Computed values

A surface Mo atom (bonded to O and 10 Mo, and to N of the adsorbate; 1.1 Å below the adsorbate-free surface's top heavy atom) beside the adsorbed product of the step N2H4 → NHNH2* + H* (N2H4 dissociates at a bond to H) on 0.5 ML O(3-fold hollow)/Mo(110)-(2×1) (adsorbed at an areal density of 0.89/nm²) was studied in RPBE ΔSCF on r2SCAN+rVV10 geometries (remark: the product may have lower forms), where its Mo 3d5/2 core-level binding energy (CLBE, Fermi-level reference, aligned to one measured peak) equals 228.01 eV and its E_B(Mo 3d5/2) − E_B(substrate Mo 3d5/2) equals 0.12 eV.